{"compound": "α-cristobalite SiO2(101) with 4.9 single silanols per nm²", "system": "C atom (in C4H11NSi; bonded to 3 H and N) of the adsorbed product of the step O-SiMe2(NMe2)* + H → O-SiMe2(NMeCH2)* + H2 (earlier: SiMe2(NMe2)2 binds at O-H and loses NMe2 as HNMe2), coverage 0.61 per nm²", "method": "r2SCAN ΔSCF on r2SCAN+rVV10 geometries", "remark": "its lab check passed, but had no case like this; the product may have lower forms", "BE(C 1s) relative to E_vac of the surface prior to adsorption (single-line experimental calibration) [eV]": 291.25}